Simulation summary

ωB97M(2) with measured sublimation enthalpies gives the reaction Cu(acac)2(g) + SiH4(g) → Cu(s) + SiH3OC(CH3)(CHC(CH3)(O))(g) + CH3CHCH2(g) + 1/2 C2H4(g) + CO2(g) (acac: acetylacetonate) (remark: the same calculation in ωB97M-V missed its lab check) a 298 K reaction enthalpy of -0.79 eV.